Computed values

## NaTlHgF6 (space group P42nm)
DFT (r2SCAN) results
mean atoms-in-molecules (AIM) charge on Na: 0.91 e
mean atoms-in-molecules (AIM) charge on Tl: 1.95 e
mean atoms-in-molecules (AIM) charge on Hg: 1.37 e
mean atoms-in-molecules (AIM) charge on F: -0.70 e